{"compound": "ordered Ba₀.₂₅Sr₀.₇₅C₂", "space_group": "C2", "method": "DFT-r2SCAN", "highest zone-centre vibration of the computed cell [cm⁻¹]": 1914, "energy of mixing from BaC2 and SrC2 in the C2/c structure [meV/atom]": 5.881}
{"compound": "InMnAgTe₃", "space_group": "P1", "system": "+3% equibiaxial strain in (100), other strain components zero", "method": "DFT-PBEsol", "highest zone-centre vibration of the computed cell [cm⁻¹]": 183.4, "largest spin moment on one atom [μB]": 4.239, "energy relative to the unstrained cell [meV/atom]": 15.77, "mean in-plane stress, positive in tension [GPa]": 2.506}
{"compound": "ordered Ag₂CdSiSe₀.₅S₃.₅", "space_group": "Pm", "method": "DFT-HSE06", "highest zone-centre vibration of the computed cell [cm⁻¹]": 518.1, "energy of mixing from Ag2CdSiS4 and Ag2CdSiSe4 in the Pmn21 structure [meV/atom]": 3.446}
{"compound": "ordered Cs₀.₂₅Rb₀.₂₅K₀.₅CdAs", "space_group": "C2/m", "method": "GAM", "highest zone-centre vibration of the computed cell [cm⁻¹]": 167.6}
{"compound": "ordered Mg₀.₅Hg₀.₅Te₀.₅Se₀.₅", "space_group": "Pmm2", "method": "B3LYP+SOC", "highest zone-centre vibration of the computed cell [cm⁻¹]": 251.0, "energy of mixing from MgHgTe2 and MgHgSe2 in the P-4m2 structure [meV/atom]": 14.59}
{"compound": "IrLiRb₂I₄Br₂", "space_group": "C2/m", "method": "PET-OMAD-S (machine-learned potential)", "highest zone-centre vibration of the computed cell [cm⁻¹]": 297.5, "energy of mixing from Rb2LiIrBr6 and Rb2LiIrI6 in the P-3m1 structure [meV/atom]": 2.830}
{"compound": "MoO3", "space_group": "Pbcm", "method": "DFT-PBEsol", "highest zone-centre vibration of the computed cell [cm⁻¹]": 999.4}
{"compound": "ordered Cs₀.₅Rb₀.₅Li₂As₀.₅P₀.₅", "space_group": "Pmm2", "method": "DFT-HSE06", "highest zone-centre vibration of the computed cell [cm⁻¹]": 461.9, "energy of mixing from CsRbLi4As2 and CsRbLi4P2 in the Pmm2 structure [meV/atom]": 2.223}
{"compound": "SrMg2Sb2", "space_group": "P-3m1", "method": "DFT-r2SCAN", "highest zone-centre vibration of the computed cell [cm⁻¹]": 252.3}
{"compound": "ordered Mg₀.₅Zn₀.₅SnO₃", "space_group": "Imm2", "method": "DFT-r2SCAN", "highest zone-centre vibration of the computed cell [cm⁻¹]": 755.0, "energy of mixing from ZnSnO3 and MgSnO3 in the Amm2 structure [meV/atom]": 0.824}
{"compound": "ordered Ba₀.₅SrCa₁.₅SiCl₂", "space_group": "C2", "method": "PET-OMat-S (machine-learned potential)", "highest zone-centre vibration of the computed cell [cm⁻¹]": 271.5, "energy of mixing from Ba2SrSiCl2 and SrCa2SiCl2 in the Immm structure [meV/atom]": 9.343}
{"compound": "SnTaNbSO5", "space_group": "Cm", "method": "SevenNet-0 (machine-learned potential)", "highest zone-centre vibration of the computed cell [cm⁻¹]": 770.6}
{"compound": "ZrVGe", "space_group": "P4/nmm", "method": "PET-MAD-S 1.6 (machine-learned potential)", "highest zone-centre vibration of the computed cell [cm⁻¹]": 295.9}
{"compound": "Zn₂HgSTe₂", "space_group": "I4̄m2", "method": "DFT-r2SCAN", "highest zone-centre vibration of the computed cell [cm⁻¹]": 252.0}
{"compound": "Sn₂Au₂LaSr", "space_group": "C2/m", "method": "SevenNet-l3i5 (machine-learned potential)", "highest zone-centre vibration of the computed cell [cm⁻¹]": 140.7}
{"compound": "InAl₃NP₂As", "space_group": "Pm", "method": "MACE-MPA-0 (machine-learned potential)", "highest zone-centre vibration of the computed cell [cm⁻¹]": 548.8, "energy of mixing from Al4NP2As and In4NP2As in the Pm structure [meV/atom]": 26.23}